When the reaction C4H11O3Si* + H* → C4H10 + H2O3Si* at a full inhibitor layer of butyltrihydroxysilane (bound by Si(nBu)(OH)3 + OH* → SiC4H11O3* + H2O; 3.6 per nm²) on amorphous Al<sub>2</sub>O<sub>3</sub> surface with an OH density of 7.2 nm⁻² (A = 1.11 nm² per cell) is calculated with transition-state theory on HSE06-D3(BJ)//r2SCAN+rVV10 (remark: r2SCAN+rVV10 missed its lab check on layers' densities and losses; a higher saddle may lie on the way; one patch of a glass that a learned potential made; the slab has a lower form), the log10 of the net rate per site in s⁻¹, ignoring competing reactions (150 °C) is -11.3, the log10 of the net rate per site in s⁻¹, ignoring competing reactions (250 °C) is -6.7, the log10 of the net rate per site in s⁻¹, ignoring competing reactions (350 °C) is -3.6 and the log10 of the net rate per site in s⁻¹, ignoring competing reactions (450 °C) is -1.3.
When the reaction AlMe2(OiPr) → AlMe(OiPr)* + Me* (AlMe2(OiPr) = isopropoxodimethylaluminium) at a full inhibitor layer of butanethiol (bound by BuSH → C4H9* + S* + ½ H2; 2.7 per nm²) on bare W(110) (1.48 nm² cell, gas at 10 Pa) is calculated with transition-state theory on r2SCAN+rVV10 (remark: not checked against measurements; from a constrained structure, not a true saddle; the inhibitors move aside, over an unknown barrier; the product can fall back, so it assumes a further step that takes 1 s; the top may be a constrained point on the way into the layer; with estimated vibrations), the log10 of the net rate per site in s⁻¹, ignoring competing reactions (150 °C) is -4.6, the log10 of the net rate per site in s⁻¹, ignoring competing reactions (250 °C) is -6.7 and the log10 of the net rate per site in s⁻¹, ignoring competing reactions (350 °C) is -8.2.
When the reaction MoO2Cl2 → MoO2Cl* + Cl* at a full inhibitor layer of butanoic acid (bound by nPrCOOH → C4H7O* + O* + ½ H2; 3.9 per nm²) on bare (110) face of molybdenum (in-plane cell area 1.54 nm², pressure of the gas 10 Pa) is calculated with transition-state theory on optB88-vdW//r2SCAN+rVV10 (remark: not checked against measurements; a lower path may exist; from a constrained structure, not a true saddle; the inhibitors move aside, over an unknown barrier; the product can fall back, so it assumes a further step that takes 1 s; the top may be a constrained point on the way into the layer; with estimated vibrations), the log10 of the net rate per site in s⁻¹, ignoring competing reactions (250 °C) is -2.1, the log10 of the net rate per site in s⁻¹, ignoring competing reactions (400 °C) is -4.8 and the log10 of the net rate per site in s⁻¹, ignoring competing reactions (550 °C) is -6.5.
We ran transition-state theory on optB88-vdW//r2SCAN+rVV10 on the reaction EtOH → OEt* + H* (by O-H scission; EtOH = ethanol) on bare (111) face of copper (in-plane cell area 0.88 nm², pressure of the gas 10 Pa) (remark: r2SCAN+rVV10 missed its lab check on sticking probabilities; assumes that the H is carried off) and found that its log10 of the net rate per site in s⁻¹, ignoring competing reactions (150 °C) is -5.6, its log10 of the net rate per site in s⁻¹, ignoring competing reactions (250 °C) is -4.3, its log10 of the net rate per site in s⁻¹, ignoring competing reactions (350 °C) is -3.4 and its log10 of the net rate per site in s⁻¹, ignoring competing reactions (450 °C) is -2.7.
We ran transition-state theory on r2SCAN+rVV10 on the reaction Mo(CO)6 → Mo(CO)5* + CO at a full inhibitor layer of methanesulfonic acid (bound by MeSO3H + OH* → CH3SO3* + H2O; 3.4 per nm²) on amorphous SiO<sub>2</sub> surface with an OH density of 4.1 nm⁻² (in-plane cell area 1.45 nm², pressure of the gas 10 Pa) (remark: not checked against measurements; one patch of a glass that a learned potential made; the slab has a lower form; with estimated vibrations) and found that its log10 of the net rate per site in s⁻¹, ignoring competing reactions (150 °C) is -17.9, its log10 of the net rate per site in s⁻¹, ignoring competing reactions (250 °C) is -14.6 and its log10 of the net rate per site in s⁻¹, ignoring competing reactions (350 °C) is -12.3.
We ran transition-state theory on rev-vdW-DF2//r2SCAN+rVV10 on the reaction N-H* + Ru(EtCp)(dmpd) → N-Ru(dmpd)* + EtCpH (Ru(EtCp)(dmpd) = (2,4-dimethylpentadienyl)(ethylcyclopentadienyl)ruthenium) at a full inhibitor layer of acetylacetone (enol) (bound by Hacac + NH2* → C5H7O2* + NH3; 3.4 per nm²), less one molecule per cell, on amorphous Si3N4 with 4.3 NH2 and 4.3 NH per nm² (1.16 nm² cell, gas at 10 Pa) (remark: not checked against measurements; a spectator ligand has slipped on or left its metal; crowded by its periodic images; its edge-sharing tetrahedra may be unusually reactive; one patch of a glass that a learned potential made; the slab has a lower form; with estimated vibrations) and found that its log10 of the net rate per site in s⁻¹, ignoring competing reactions (150 °C) is -34.3, its log10 of the net rate per site in s⁻¹, ignoring competing reactions (250 °C) is -28.3 and its log10 of the net rate per site in s⁻¹, ignoring competing reactions (350 °C) is -24.1.
When the reaction [C5H14NSi]* + AlMe3 → Me* + [C5H14NSi]AlMe2* (AlMe3 = trimethylaluminium) at a full inhibitor layer of (dimethylamino)trimethylsilane (bound by SiMe3(NMe2) → SiC5H14N* + ½ H2; 1.9 per nm²) on bare (0001) face of ruthenium (in-plane cell area 1.57 nm², pressure of the gas 10 Pa) is calculated with transition-state theory on rev-vdW-DF2//r2SCAN+rVV10 (remark: not checked against measurements; an unconfirmed saddle; other bonds change too; with estimated vibrations), the log10 of the net rate per site in s⁻¹, ignoring competing reactions (150 °C) is -10.4, the log10 of the net rate per site in s⁻¹, ignoring competing reactions (250 °C) is -8.7 and the log10 of the net rate per site in s⁻¹, ignoring competing reactions (350 °C) is -8.3.
When the reaction O-H* + Ru(tmm)(CO)3 → O-Ru(CO)3(tmm·H)* (Ru(tmm)(CO)3 = tricarbonyl(trimethylenemethane)ruthenium) at a full inhibitor layer of butanethiol (bound by BuSH + OH* → C4H9S* + H2O; 3.1 per nm²), less one molecule per cell, on amorphous Ta<sub>2</sub>O<sub>5</sub> surface with an OH density of 4.7 nm⁻² (in-plane cell area 1.27 nm², pressure of the gas 10 Pa) is calculated with transition-state theory on optB88-vdW//r2SCAN+rVV10 (remark: not checked against measurements; an unconfirmed saddle; one patch of a glass that a learned potential made; the product can fall back, so it assumes a further step that takes 1 s; the slab has a lower form; with estimated vibrations), the log10 of the net rate per site in s⁻¹, ignoring competing reactions (150 °C) is -1.5, the log10 of the net rate per site in s⁻¹, ignoring competing reactions (250 °C) is -3.6 and the log10 of the net rate per site in s⁻¹, ignoring competing reactions (350 °C) is -5.3.
We ran transition-state theory on HSE06-D3(BJ)//r2SCAN+rVV10 on the reaction Ru(tmm)(CO)3 → Ru(tmm)(CO)2* + CO (Ru(tmm)(CO)3 = tricarbonyl(trimethylenemethane)ruthenium) at a full inhibitor layer of trimethoxy(propyl)silane (bound by Si(nPr)(OMe)3 + H* → SiC5H13O2* + CH4O; 2.5 per nm²) on amorphous HfO<sub>2</sub> surface with an OH density of 6.7 nm⁻² (in-plane cell area 1.19 nm², pressure of the gas 10 Pa) (remark: not checked against measurements; from a constrained structure, not a true saddle; one patch of a glass that a learned potential made; the final products' energy is unknown; with estimated vibrations) and found that its log10 of the net rate per site in s⁻¹, ignoring competing reactions (150 °C) is -58.5, its log10 of the net rate per site in s⁻¹, ignoring competing reactions (250 °C) is -47.4 and its log10 of the net rate per site in s⁻¹, ignoring competing reactions (350 °C) is -39.8.
When the reaction O-H* + MoCl5 → O-MoCl4* + HCl at a full inhibitor layer of (dimethylamino)trimethylsilane (bound by SiMe3(NMe2) + H* → SiC3H9* + C2H7N; 2.5 per nm²) on amorphous Si<sub>2</sub>N<sub>2</sub>O (1.7 NH<sub>2</sub>/nm², 3.4 OH/nm², 3.4 NH/nm²) (in-plane cell area 1.18 nm², pressure of the gas 10 Pa) is calculated with transition-state theory on r2SCAN+rVV10 (remark: not checked against measurements; its edge-sharing tetrahedra may be unusually reactive; one patch of a glass that a learned potential made; the slab has a lower form; with estimated vibrations), the log10 of the net rate per site in s⁻¹, ignoring competing reactions (250 °C) is -17.9, the log10 of the net rate per site in s⁻¹, ignoring competing reactions (400 °C) is -14.0 and the log10 of the net rate per site in s⁻¹, ignoring competing reactions (550 °C) is -11.5.
We ran transition-state theory on r2SCAN+rVV10 on the reaction O-H* + HfCpCl3 → O-HfCl3* + CpH (HfCpCl3 = trichloro(cyclopentadienyl)hafnium) on hydroxylated monoclinic ZrO2(-111), with 4.5 bridging OH per nm² (1.33 nm² cell, gas at 10 Pa) (remark: this method missed its lab check on sticking probabilities; a higher saddle may lie on the way; includes a rearrangement of the surface) and found that its log10 of the net rate per site in s⁻¹, ignoring competing reactions (150 °C) is 2.0, its log10 of the net rate per site in s⁻¹, ignoring competing reactions (250 °C) is 3.9, its log10 of the net rate per site in s⁻¹, ignoring competing reactions (350 °C) is 4.0 and its log10 of the net rate per site in s⁻¹, ignoring competing reactions (450 °C) is 4.0.
We ran transition-state theory on ωB97M-V//r2SCAN+rVV10 on the reaction N-H* + Hf(OtBu)4 → N-Hf(OtBu)3* + tBuOH (Hf(OtBu)4 = tetrakis(tert-butoxo)hafnium) on AlN(0001), with NH2 on three in four of the top Al atoms and NH3 on the rest (1.00 nm² cell, gas at 10 Pa) (remark: r2SCAN+rVV10 missed its lab check on sticking probabilities; crowded by its periodic images; the polar slab has an unscreened field) and found that its log10 of the net rate per site in s⁻¹, ignoring competing reactions (150 °C) is -4.7, its log10 of the net rate per site in s⁻¹, ignoring competing reactions (250 °C) is -5.2, its log10 of the net rate per site in s⁻¹, ignoring competing reactions (350 °C) is -5.6 and its log10 of the net rate per site in s⁻¹, ignoring competing reactions (450 °C) is -5.8.